Computed values

Formula	Space group	System	Method	Remark	Result
beta-gallium oxide	C2/m, monoclinic	point defect Br(O), on O bonded to 3 Ga at 1.91 Å on average, magnetization 0 μB per cell at charge +3 and 1 μB per cell at charge +2	DD-r2SCAN	one charge is never the lowest (negative U); one vibration describes it poorly; from an extrapolated curve; such values missed their lab check	Huang-Rhys parameter for charge state +3, from the relaxed geometry of charge state +2 55
hafnium silicate (HfSiO4)	I4_1/amd, tetragonal	point defect Sn(Hf), net spin moment: 1 μB for charge +1, 0 μB for charge 0	HSE06	such energies were too low in their lab check	photon energy of vertical emission on electron capture at charge +1, if radiative 5.57 eV; vertical photoionization energy for hole emission from charge state +1 1.68 eV
β-Si3N4(0001) with 6.0 OH and 6.0 NH per nm²	-	band of the bend of NH bonded to two Si (mixed with the torsion of OH bonded to Si; the lower in wavenumber of 2 such; one mode per cell) at the reacting site before the step O-H* + SiMe3(NMe2) → O-SiMe3* + HNMe2, 1.5 nm² cell	rev-vdW-DF2	not checked against measurements	surface-normal component of the infrared intensity per cell 6.6 km/mol
gaseous Fe(NO)2	-	name: dinitrosyliron	G0W0@ωB97X-D3(BJ)//ωB97X-D3(BJ)	not checked against measurements; spin-contaminated	ionisation energy of occupied level 7, counted from the highest, degenerate levels grouped 12.0 eV; ionisation energy of occupied level 8, counted from the highest, degenerate levels grouped 14.7 eV; ionisation energy of occupied level 9, counted from the highest, degenerate levels grouped 15.0 eV; ionisation energy of occupied level 10, counted from the highest, degenerate levels grouped 15.9 eV; ionisation energy of occupied level 11, counted from the highest, degenerate levels grouped 16.6 eV; ionisation energy of occupied level 12, counted from the highest, degenerate levels grouped 16.9 eV
Ga interstitial near the amorphous HfO2/amorphous InGaZn4O7 interface	-	5.0 Å into the amorphous HfO2 from interface 1, bonded to 6 O at charge +3	HISS	one site in one model; shallow levels aren't counted	only stable charge state within the gap of amorphous InGaZn4O7 3 e
CO2 adsorbed on GaN(0001) with NH2 on 3/4 of the top Ga atoms and NH3 on the remaining 1/4	-	adsorbed as the whole molecule, 0.95 per square nanometre	r2SCAN+rVV10	the slab has an unscreened polarization field; at best metastable, as a reacted form is lower in r2SCAN+rVV10	Bader charge on the adsorbate (net, positive for electron loss) -0.02 e; vacuum level shift upon adsorption 0.02 eV
GeH(OH)2-GeH3 as a germanium cluster model, Ge-Ge bond oxidized by H2O2(aq) with F⁻(aq)	-	3 extra explicit H2O, preassociated etchant at 1 mol/L, multistep oxidation	PBE0-D3(BJ)/SMD//B3LYP-D4	this method missed its lab check; ωB97M-V's barriers for Ge and SiGe are far above those from measured etch rates	ΔG‡ at 25 °C (maximum rise in G from the reactants or any prior minimum) 110.2 kJ/mol; log10 of the per-bond transition state theory rate in s⁻¹ at 25 °C with 1 M preformed etchant complex -6.5
clean Ru(0001)	-	band of the torsion of CH3 bonded to N (the lower in wavenumber of 2 such; 2 modes per cell) at the reacting site after the step Ta(NMe2)5 → Ta(NMe2)4* + NMe2*, 1.0 nm² per periodic cell	r2SCAN+rVV10	such values missed their lab check in r2SCAN+rVV10; the product may have lower forms	mean harmonic wavenumber weighted by IR intensity 325 cm-1; harmonic wavenumber with deuterium substituted for hydrogen 283 cm-1
aluminum antimonide (AlSb)	F-43m, cubic	under [110] uniaxial tensile stress	r2SCAN	-	length of the most stretched Al–Sb bond at 27.5% tensile strain 2.959 Å; length of the most stretched Al–Sb bond at 30% tensile strain 2.957 Å
amorphous In-Ga-Zn-O (In:Ga:Zn = 3:2:1)	-	O atom (neighbours In at 2.08 Å (which has 5 O), In at 2.12 Å (6 O), In at 2.15 Å (6 O), In at 2.18 Å (6 O)), quenched, defect-free, sample ID 8, 1 eV broadening applied, energy calibrant: measured ZnO peak	r2SCAN with half a core hole	not checked against measurements; a learned potential made the glass	X-ray absorption cross-section σ at O K-edge peak 1 of 2 0.93 Mb; O K-edge XANES peak height (absolute cross section, 2nd of 2 peaks) 1.01 Mb
C in fcc Ag at the Σ = 11 symmetric tilt boundary, GB plane (113), rotation axis [1-10]	-	0.70 nm² per solute atom	PBEsol	the same calculation in r2SCAN missed its lab check	energy change on moving the solute from an interstitial site in bulk Ag to the most stable segregation site -0.40 eV
low-cristobalite SiO2 (101) facet terminated by single silanols at 4.9/nm²	-	O atom (in C4H12NO3Si; bonded to H and O; donating an H bond to O) of the adsorbed product of the step O-SiH2(NEt2)* + O3 → O-SiH(NEt2)(OOOH)* (earlier: SiH2(NEt2)2 binds at O-H and loses NEt2 as HNEt2), 0.61 nm⁻² coverage	r2SCAN on r2SCAN+rVV10 geometries	the product may have lower forms	initial-state Bader charge of O (no core hole) -0.58 e
AlN(10-10) with every surface Al capped by one NH2 and every surface N by one H	-	reaction N-H* + Ti(NMe2)4 → N-Ti(NMe2)3* + HNMe2 (first ligand exchange), A_cell = 0.93 nm²	transition-state theory on HSE06-D3(BJ)//r2SCAN+rVV10	r2SCAN+rVV10 missed its lab check on barriers; other bonds change too; the products lie above the transition state	log10 of the first-order rate constant in s⁻¹ for barrier crossing from the adsorbed state at 100 °C 3.8; log10 of the first-order rate constant in s⁻¹ for barrier crossing from the adsorbed state at 200 °C 5.5; log10 of the first-order rate constant in s⁻¹ for barrier crossing from the adsorbed state at 300 °C 6.5; log10 of the first-order rate constant in s⁻¹ for barrier crossing from the adsorbed state at 400 °C 7.2
GaAs(110) with one OH on each top Ga and one H on each top As, with adsorbed CF2	-	coverage 0.74 per nm², reacted: CHOF2 (with OH from the surface, on Ga)	HSE06-D3//r2SCAN+rVV10	not checked against measurements; the surface is metastable, as it has a lower form; other products may be lower	reactive adsorption energy from the gas (negative if exothermic) -2.39 eV
diamond cubic Si	Fd-3m	Sn on Si's site next to Te on Si's site, charge +1, spin 1/2, about C3v symmetry, nucleus: Si with 4 Si at 2.35 to 2.36 Å, 5.74 Å from the atom with the most spin, mean of 3 alike	HSE06	probably depends on the cell's size	net unpaired spin inside the atomic Voronoi polyhedron 0.004 electrons; PAW-sphere s spin population of the atom 0.002 electrons; p-projected spin magnetization within the atom's PAW sphere 0.001 electrons
one Zr atom on free-standing monolayer 1H-WS2 with two neighbouring S vacancies in the upper face	-	-	HSE06+rVV10 on r2SCAN+rVV10 geometries	not checked against measurements; from below, a trap on the path costs more to leave	permeation barrier through the sheet from the upper side, relative to the adsorption site where the atom lands 4.94 eV; E_b(bottom→top) through the sheet, referenced to the landing site 1.61 eV
amorphous In-Ga mixed oxide with a molar In-to-Ga ratio of 1:2	-	O atom (neighbours Ga at 1.84 Å (which has 4 O), Ga at 1.90 Å (4 O), Ga at 1.93 Å (4 O); 3.87 Å from the defect) at an O vacancy (charge +2; the missing O was bonded to 2 In and 1 Ga; nearest metals Ga at 2.2 Å, In at 2.5 Å, Ga at 2.5 Å, In at 2.9 Å and In at 3.5 Å), 1 eV smearing, energy calibration from the experimental ZnO peak position	r2SCAN with half a core hole	not checked against measurements; a learned potential made the glass	X-ray absorption cross-section σ at O K-edge peak 1 of 4 1.39 Mb; O K-edge XANES peak height (absolute cross section, 2nd of 4 peaks) 1.05 Mb; O K-edge absorption cross section at the 3rd of 4 peaks 0.93 Mb; O K-edge XAS peak cross-section (peak 4 of 4) 0.87 Mb
ScF3(100), fivefold site	-	reaction Sc(THF)* + THF(g) → Sc(THF)2* at a top Sc atom (originally bonded to 5 F), 1.62 nm² slab cell	HSE06-D3(BJ)//r2SCAN+rVV10	not checked against measurements; a state may be metastable; includes a rearrangement of the surface	reaction energy of the ligand uptake step 0.23 eV
reaction Pt(CH3)2(CO)2* → Pt(CH3)2(CO)* + CO* on Si-terminated PtSi(011) (axes b < a < c) precovered with 5.7 I per nm²	-	slab cell with a surface area of 1.58 nm²	optB88-vdW//rev-vdW-DF2	the same calculation in rev-vdW-DF2 missed its lab check on clean surfaces' barriers; the surface itself rearranges; the barrier may be too high, as the path starts above the reactants' lowest state; no saddle was found on the path	barrier along the proposed path, relative to the adsorbed reactant 0.94 eV
rhodium (Rh)	Fm-3m, cubic	cleavage along a (111) plane doped with In at Rh sites, In coverage 4.0 atoms nm⁻² or 1 per 4 primitive 1×1 cells, no net cell charge, cleavage through a 2.19 Å interlayer gap	r2SCAN	not checked against measurements; r2SCAN probably overstates the clean faces' magnetism	relaxed work of separation W_sep (both surfaces combined) 3.81 J m⁻²
gaseous dmap	-	name: 1-dimethylamino-2-propoxyl radical	binary-encounter-Bethe (BEB) theory on G0W0 levels//ωB97X-D3(BJ)	not checked against measurements	total electron-impact ionization cross section at 70 eV 18.5 Å²; total electron-impact ionization cross section at 100 eV 18.1 Å²; total electron-impact ionization cross section at 200 eV 14.6 Å²; total electron-impact ionization cross section at 500 eV 8.62 Å²; total electron-impact ionization cross section at 1000 eV 5.24 Å²
slab model of the tetragonal Hf0.5Zr0.5O2 (101) surface (P42/nmc, free-standing, 5 cation layers)	-	orientation given in the axes of a 3.6 × 3.6 × 5.2 Å cell, Hf planes alternating with Zr planes, 4 HF per surface, in-plane cell area 45 Å²	r2SCAN+rVV10	not checked against measurements; it may have no barrier to the lower form; sensitive to the arrangement of H; only metastable; the k-mesh can miss a band edge	electron affinity χ referenced to the bulk CBM on the side with the higher vacuum level 2.20 eV; electron affinity measured from the bulk E_C to the lower of the two surface vacuum levels 1.97 eV
Ge(100)-(2×1) with one OH and one H per dimer, all OH on the same side of the dimer row	-	reaction O-H* + SiH2Cl2 → O-SiH2Cl* + HCl (first ligand exchange), in-plane supercell area 1.28 nm²	transition-state theory on r2SCAN+rVV10	this method missed its lab check on barriers	log₁₀ of the rate of crossing the barrier from the gas, per free site, in s⁻¹, at p = 1 Torr and T = 100 °C 3.8; log₁₀ of the rate of crossing the barrier from the gas, per free site, in s⁻¹, at p = 1 Torr and T = 200 °C 3.1; log₁₀ of the rate of crossing the barrier from the gas, per free site, in s⁻¹, at p = 1 Torr and T = 300 °C 2.7; log₁₀ of the rate of crossing the barrier from the gas, per free site, in s⁻¹, at p = 1 Torr and T = 400 °C 2.4; log₁₀ of the first-order rate constant for reaction from the adsorbed state, in s⁻¹, at 100 °C 9.6; log₁₀ of the first-order rate constant for reaction from the adsorbed state, in s⁻¹, at 200 °C 10.2
zinc telluride (ZnTe)	F-43m, cubic	under [100] uniaxial tensile stress	r2SCAN	past the first instability in r2SCAN	lateral strain normal to both the tensile axis and [010] at 45% elongation -8.4 %; lateral strain normal to both the tensile axis and [010] at 47.5% elongation -9.5 %